First-principles data

At the DFT (PBEsol) level, the band of the antisymmetric C-H stretch of CH3 bonded to C (2 modes per cell) at the reacting site after the step O-H* + Si(nPr)Cl3 → O-Si(nPr)Cl2* + HCl on amorphous SiO2 with 4.1 OH per nm² (1.5 nm² cell) (remark: not checked against measurements; one small patch, and a learned potential made the glass; the product may have lower forms; rough, from few k-points) shows an infrared intensity per cell, sum of the two in-plane polarizations of 28 km/mol.
According to r2SCAN+rVV10, a surface Si atom (bonded to 3 Si, and to Br of the adsorbate; 0.3 Å below the adsorbate-free surface's top heavy atom) beside reacted HBr (split into Br (on Si) and H (on Si)) on clean Si(100)-p(2×2) with buckled dimers (surface coverage 0.85 nm⁻²) (remark: other products may be lower) has a Si-Si bond length (min) of 2.36 Å, a longest Si–Si bond length of 2.41 Å and a length of the Si-Br bond to the adsorbed species of 2.25 Å.
At the ωB97M-V//PBE0-D3(BJ) level, the gas-phase reaction InCl2(OtBu) → InCl2(OH) + Me2C=CH2 (remark: not checked against measurements) shows an enthalpy of reaction at 298 K of 64.2 kJ/mol, a reaction free energy at 298 K and 1 bar of 8 kJ/mol, a reaction free energy at 500 K and 1 bar of -32 kJ/mol and a reaction free energy at 700 K and 1 bar of -73 kJ/mol.
According to transition-state theory on ωB97M-V//PBE0-D3(BJ), the gas-phase reaction SiH2(NEt2)2 → Si(NEt2)2 + H2 (remark: not checked against measurements) has a decadic logarithm of k∞ in s⁻¹ at a temperature of 200 °C of -19.9, a decadic logarithm of k∞ in s⁻¹ at a temperature of 300 °C of -14.1 and a decadic logarithm of k∞ in s⁻¹ at a temperature of 400 °C of -10.0.
At the HSE06 (partly with r2SCAN force constants) + T-matrix and Boltzmann transport level, silicon substituting for gallium in wurtzite gallium(III) nitride (No. 186) (charge state +1, free-carrier scattering neglected, defect concentration 1 × 10²⁰ cm⁻³, directionally averaged) (remark: the same calculation in r2SCAN missed its lab check on dopants that give free carriers; the defect's scattering is probably a little low) shows a LTC at 300 K with the defect modelled solely by changes in interatomic force constants of 191 W/m·K.
At the rev-vdW-DF2//r2SCAN+rVV10 level, the reaction O(surface) + H2S(g) → S(surface) + H2O(g) on initially clean monoclinic HfO₂(-111) with 0.8 O atoms per nm² replaced by S (1.31 nm² surface cell) (remark: not checked against measurements) shows an average reaction energy from zero to this coverage of -0.34 eV.
According to CCSD(T) with measured sublimation enthalpies, the reaction MoO2(acac)2(g) + 1/2 CH3OH(g) → Mo(s) + 4 CH3CHO(g) + 5/2 CO(g) (acac: acetylacetonate) has a ΔHr at 298 K of 3.79 eV.
According to harmonic transition-state theory on optB88-vdW//rev-vdW-DF2, the reaction Ta(NH)Br4* + H* → Ta(NH)Br3* + HBr* on N-terminated ε-TaN(10-11) (remark: the same calculation in rev-vdW-DF2 missed its lab check on barriers; only an estimate, as no saddle converged) has a log10(kf/s⁻¹) at 200 °C, per site at unit coverages of -5.4, a log10(kf/s⁻¹) at 300 °C, per site at unit coverages of -2.2, a log10(kf/s⁻¹) at 400 °C, per site at unit coverages of 0.0 and a log10 of the backward rate constant in site⁻¹ s⁻¹ at 300 °C and unit coverages of 12.0.
At the r2SCAN + Boltzmann transport with a constant mean free path level, KNb₄O₅F (No. 123) (crystal structure from r2SCAN) (remark: not checked against measurements) shows a three-axis average of the transverse orbital MR at a field-mean free path product of 100 T nm of 0.59 %, a three-axis average of the transverse orbital MR at a field-mean free path product of 1000 T nm of 33 %, a longitudinal Lorentz-force magnetoresistance Δρ/ρ0 (three-axis mean, B × mean free path = 100 T nm) of 0.049 % and a longitudinal Lorentz-force magnetoresistance Δρ/ρ0 (three-axis mean, B × mean free path = 1000 T nm) of 0.96 %.
According to PBE0-D3(BJ)//ωB97X-D3(BJ), the gas-phase reaction e + SiH₃(NC₄H₈) → SiH₂(NC₄H₈) + H⁺ + 2e (ligand: pyrrolidino) (remark: not checked against measurements) has a thermochemical threshold at 0 K of 17.19 eV.
According to LAK + Boltzmann transport with a constant mean free path, Bi₃Se₄ (No. 166) (crystal structure from r2SCAN) (remark: not checked against measurements; without dispersion, so weakly bound layers or chains may lie too far apart) has a three-axis average of the transverse orbital MR at a field-mean free path product of 100 T nm of 2.3 %, a three-axis average of the transverse orbital MR at a field-mean free path product of 1000 T nm of 52 %, a longitudinal Lorentz-force magnetoresistance Δρ/ρ0 (three-axis mean, B × mean free path = 100 T nm) of 1.6 % and a longitudinal Lorentz-force magnetoresistance Δρ/ρ0 (three-axis mean, B × mean free path = 1000 T nm) of 34 %.
According to r2SCAN meta-GGA, an O atom (bonded to 2 In and 1 Ga; 3.93 Å from the defect) at interstitial H (charge -1; as H on metal; nearest metals Zn at 1.7 Å, In at 1.9 Å, Zn at 2.7 Å, In at 2.9 Å and Ga at 3.3 Å) in InGaZnO₄ in the amorphous phase (remark: such values missed their lab check; a learned potential made the glass; usually not the lowest form at this charge; includes a lasting rearrangement of the glass) has a ¹⁷O quadrupolar coupling constant C_Q of 5.77 MHz and a quadrupolar asymmetry parameter ηQ of 0.38.
At the r2SCAN meta-GGA level, Ru(hcp)(0001) / a-TiN, about 10 Å, melt-quenched / Ru(hcp)(0001) (averaged over 3 small configurations, listed bottom upward, close-packed rows parallel) (remark: this method missed its lab check; a learned potential made the glass) shows a rigid work of separation at the weakest rigid cut of 3.80 J/m2 and a relaxed W_sep, weakest rigid-cut plane of 2.40 J/m2.
At the PBE0-D3(BJ) level, the gas-phase reaction SeH(SH) → Se + H2S (remark: not checked against measurements; the saddle lies below the separated products; the products need a change of spin) shows a ΔH‡ (298 K), one step of 154.8 kJ/mol and a ΔS^‡ for one step at 298 K, 1 bar of -3 J/(mol K).
According to ωB97M-V//ωB97X-D3(BJ), the gas-phase dissociative ionization e⁻ + Pt(CO)2(NCMe) → Pt(CO)(NCMe)⁺ + CO + 2 e⁻ (NCMe: acetonitrile) (remark: not checked against measurements; far from the other functionals) has a thermochemical threshold at 0 K of 8.12 eV.
According to harmonic transition-state theory on optB88-vdW//rev-vdW-DF2, the reaction Al(CH₃)₃Cl* + RuCl(CO)₃* → Ru(CH₃)Cl(CO)₃* + Al(CH₃)₂Cl* on the Al-terminated RuAl(100) surface (remark: the same calculation in rev-vdW-DF2 missed its lab check on barriers; an adsorbate has partly split) has a log10(kf/s⁻¹) at 200 °C, per site at unit coverages of 0.8, a log10(kf/s⁻¹) at 300 °C, per site at unit coverages of 3.0 and a log10(kf/s⁻¹) at 400 °C, per site at unit coverages of 4.6.